DFT results

Within r²SCAN, TaPb<sub>2</sub>K<sub>3</sub>S<sub>6</sub> in C2/m is found to have a r²SCAN energy gap without spin-orbit interaction of 1.40 eV.
Ag2SiP2 in I-42d was studied in r²SCAN, where its r²SCAN energy gap without spin-orbit interaction equals 0.36 eV.
SrGe<sub>2</sub>F<sub>6</sub> in C2/m was studied in r²SCAN, where its r²SCAN energy gap without spin-orbit interaction equals 4.24 eV.
LuSBr in Pmmn was studied in r²SCAN, where its r²SCAN energy gap without spin-orbit interaction equals 3.15 eV.
Within r²SCAN, Ba4PNI2 in P2/m is found to have a r²SCAN energy gap without spin-orbit interaction of 1.21 eV.
FrCu2ICl2 in P21/m, monoclinic was studied in r²SCAN, where its r²SCAN energy gap without spin-orbit interaction equals 2.39 eV.
Within r²SCAN, Li2SrBe4O6 in P4/ncc is found to have a r²SCAN energy gap without spin-orbit interaction of 6.15 eV.
Within r²SCAN, NiLiRb<sub>5</sub>Si<sub>2</sub>O<sub>8</sub> in C2/c is found to have a r²SCAN energy gap without spin-orbit interaction of 1.96 eV.
Ta<sub>4</sub>Li<sub>3</sub>RbO<sub>12</sub> in Im-3 was studied in r²SCAN, where its r²SCAN energy gap without spin-orbit interaction equals 3.43 eV.
C<sub>17</sub>H<sub>17</sub>BrN<sub>2</sub> in P-1 was studied in r²SCAN, where its r²SCAN energy gap without spin-orbit interaction equals 3.39 eV.
Within r²SCAN, PtCdCl<sub>6</sub> in P-31c is found to have a r²SCAN energy gap without spin-orbit interaction of 2.31 eV.
Within r²SCAN, K<sub>3</sub>HBrCl in P2<sub>1</sub>/m is found to have a r²SCAN energy gap without spin-orbit interaction of 4.17 eV.